r2SCAN meta-GGA run on FeRhPt4 (P-1) finished: m(Fe) = 3.50 μB, m(Rh) = 1.09 μB
r2SCAN meta-GGA run on NiRh6Zn (C2/m) finished: m(Ni) = 0.92 μB
r2SCAN+rVV10 run on BaEuI2F2 (P4mm) finished: m(Eu) = 6.80 μB
r2SCAN meta-GGA run on TaV2Fe3 (P4/mmm) finished: m(Ta) = -0.21 μB, m(V) = -1.27 μB
r2SCAN+U run on CuGaRhO4 (P4_122) finished: m(Cu) = 0.61 μB, m(Rh) = 0.12 μB
r2SCAN meta-GGA run on MgMn4S8 (F-43m) finished: m(Mn) = 3.48 μB
r2SCAN meta-GGA run on Fe2Pd8Al (C2/m) finished: m(Fe) = 3.48 μB
r2SCAN+U run on InGaUCl6 (P-31c) finished: m(U) = 1.89 μB
r2SCAN meta-GGA run on VMoPt2 (P4/mmm) finished: m(V) = 1.13 μB, m(Mo) = -0.62 μB, m(Pt) = -0.05 μB
r2SCAN meta-GGA run on La2TaRh3As4 (P-4m2) finished: m(Ta) = 0.36 μB
r2SCAN+U run on Na3MoF7 (Cm) finished: m(Mo) = 1.15 μB
r2SCAN meta-GGA run on Eu6TaO12 (R-3) finished: m(Eu) = 5.89 μB